DFT results

RPBE//rev-vdW-DF2 gives the reaction Mo((CH3)3CN)2(N(CH3)2)2(g) + NH3(g) → Mo(s) + 5 HCN(g) + 7 CH4(g) (remark: this method missed its lab check, putting depositions too far uphill) an electronic energy of reaction of 3.02 eV, a free energy change of the reaction at 200 °C, 1 bar of each gas of -4.95 eV, a free energy change of the reaction at 300 °C, 1 bar of each gas of -6.42 eV and a free energy change of the reaction at 400 °C, 1 bar of each gas of -7.87 eV.
rev-vdW-DF2 predicts that the reaction Ru(PhEt)(chd)(g) + 16 N2O(g) → Ru(s) + C6H6(g) + 8 CO2(g) + 6 H2(g) + 16 N2(g) (PhEt: ethylbenzene, chd: 1,3-cyclohexadiene) (remark: this method missed its lab check, putting depositions too far uphill) has an electronic energy of reaction of -35.85 eV, a free energy change of the reaction at 200 °C, 1 bar of each gas of -47.05 eV, a free energy change of the reaction at 300 °C, 1 bar of each gas of -49.00 eV and a free energy change of the reaction at 400 °C, 1 bar of each gas of -51.00 eV.